| Compound | Symmetry | System | Theory | Remark | Result |
|---|---|---|---|---|---|
| Cu (001) | - | 3.6 Å thick film | r2SCAN+rVV10 | - | electronic density of states near the Fermi level (within about 0.2 eV) 0.323 states/eV per atom |
| Sn₂Pb₂Ga (100) | P2/c | 18.3 Å thick film | LDA | - | electronic density of states near the Fermi level (within about 0.2 eV) 0.394 states/eV per atom |
| RuCuAg | I4mm | - | PBEsol | - | electronic density of states near the Fermi level (within about 0.2 eV) 0.887 states/eV per atom; Fermi-surface average of vF 3.976 10⁵ m/s |
| ordered Hf₀.₅Ti₀.₅C (110) | P4/mmm | 4.5 Å thick film | PBE | doubtful | electronic density of states near the Fermi level (within about 0.2 eV) 0.083 states/eV per atom |
| VTa₂C₃ (001) | Immm | 9.1 Å thick film | LDA | - | electronic density of states near the Fermi level (within about 0.2 eV) 0.567 states/eV per atom |
| Mo₂WTa (110) | Fm-3m | 4.5 Å thick film | PBEsol | - | electronic density of states near the Fermi level (within about 0.2 eV) 0.974 states/eV per atom |
| CaF2-type NiSi₂ (111) | - | 12.4 Å thick film | PBEsol | - | electronic density of states near the Fermi level (within about 0.2 eV) 0.302 states/eV per atom |
| α-Sr2VO4 | I4/mmm | (001) surface, 18.8 Å film | r2SCAN | - | electronic density of states near the Fermi level (within about 0.2 eV) 0.313 states/eV per atom; DOS spin polarization near EF 96.63 %; maximum spin magnetic moment on a single atom 0.806 Bohr magnetons |
| NiSi (001) | Pmmn | 9.4 Å thick film | WC | - | electronic density of states near the Fermi level (within about 0.2 eV) 0.301 states/eV per atom |
| Pb3GeSn2 | Imm2 | (010) surface, 7.0 Å film | PBEsol+D3(BJ) | - | electronic density of states near the Fermi level (within about 0.2 eV) 0.618 states/eV per atom |
| HfPtGe2 | Pmn21 | - | r2SCAN | - | electronic density of states near the Fermi level (within about 0.2 eV) 0.354 states/eV per atom |
| Al₄Ni₃Pt (110) | P4/mmm | 4.1 Å thick film | PBEsol | - | electronic density of states near the Fermi level (within about 0.2 eV) 0.668 states/eV per atom |
| ordered Sn₀.₅Ge₀.₅ (10-10) | P6₃/mmc | 10.1 Å thick film | LDA | - | electronic density of states near the Fermi level (within about 0.2 eV) 0.433 states/eV per atom |
| MoW₂ (010) | Cmmm | 14.3 Å thick film | r2SCAN | - | electronic density of states near the Fermi level (within about 0.2 eV) 0.838 states/eV per atom |
| NbTa₂CN₂ (010) | Amm2 | 9.2 Å thick film | LDA | - | electronic density of states near the Fermi level (within about 0.2 eV) 0.503 states/eV per atom |
| NbTiSi₄ (010) | P2₁/m | 5.4 Å thick film | PBEsol | - | electronic density of states near the Fermi level (within about 0.2 eV) 0.493 states/eV per atom |
| TiC | - | (001)-oriented film, approx. thickness 11 Å, Nb instead of the outermost Ti | revPBE | - | electronic density of states near the Fermi level (within about 0.2 eV) 0.227 states/eV per atom |
| Sn₂CuCo (10-10) | P-3m1 | 6.9 Å thick film | PBEsol | - | electronic density of states near the Fermi level (within about 0.2 eV) 0.662 states/eV per atom |
| LiMoC2 | R-3m | - | PBEsol | - | electronic density of states near the Fermi level (within about 0.2 eV) 0.367 states/eV per atom; Fermi-surface average of vF 4.432 10⁵ m/s |
| body-centered tetragonal In (100) | - | 13.4 Å thick film | PBEsol | - | electronic density of states near the Fermi level (within about 0.2 eV) 0.491 states/eV per atom |
| PdCoSi₂ (100) | P2₁ | 4.6 Å thick film | PBE | - | electronic density of states near the Fermi level (within about 0.2 eV) 0.580 states/eV per atom |
| SnInPd | P3m1 | - | revPBE | - | electronic density of states near the Fermi level (within about 0.2 eV) 0.373 states/eV per atom; Fermi-surface average of vF 8.625 10⁵ m/s |
| NbO (110) | Pm-3m | 16.8 Å thick film | r2SCAN | - | electronic density of states near the Fermi level (within about 0.2 eV) 0.449 states/eV per atom |
| NbTiSi₂ (010) | Immm | 8.9 Å thick film | rev-vdW-DF2 | - | electronic density of states near the Fermi level (within about 0.2 eV) 0.646 states/eV per atom |